Simulation summary

| Formula | System | Theory | Remark | Chain tilt angle from the surface normal [deg] |
|---|---|---|---|---|
| bare Ni(111) | ordered monolayer of the alkyne C12H5F17 (R-C≡CH → RCC* + ½ H2, R = 1H,1H,2H,2H-perfluorodecyl), 2.4 molecules per nm², 1 per cell | rev-vdW-DF2 | this kind of calculation missed its lab check; such tilts were far too large | 54 |